Calculated properties

When a nanosheet of HfSTe (+1.5% in-plane biaxial strain) is calculated with DFT-PBE, the lowest optical phonon at the zone centre (negative if imaginary) is 75.32 cm⁻¹.
When InGaP2 [P-4m2] (on the lattice of InGaAs2) is calculated with PBE+D3(BJ), the lowest optical phonon at the zone centre (negative if imaginary) is 82.84 cm⁻¹.
When ordered Sn0.25Si0.75 [No. 115] (biaxially strained by +1.5% in the (001) plane) is calculated with GFN1-xTB (tight binding), the lowest optical phonon at the zone centre (negative if imaginary) is 75.50 cm⁻¹.
We ran rigid-ion Morse (force field) on ordered Ba0.5Ca0.5ZrO3 [No. 121] and found that its lowest optical phonon at the zone centre (negative if imaginary) is -75.34 cm⁻¹.